Calculated properties

compound	system	theory	remark	sulfur vibrational wavenumber in the fixed host (lowest of three modes) [cm⁻¹]	partial-Hessian vibrational frequency (only the S atom displaced, middle of three modes) [cm⁻¹]	highest of the three S vibrational frequencies with host atoms fixed [cm⁻¹]
additional S atom in a-TiN	one cell, ground-state site, nearest neighbors Ti at 2.39, 2.50, 2.53, 2.55, 2.62 and 2.71 Å	r²SCAN	a most stable site has a host atom moved to another place, and a lower one may have been missed; a learned potential made the glass	238	299	343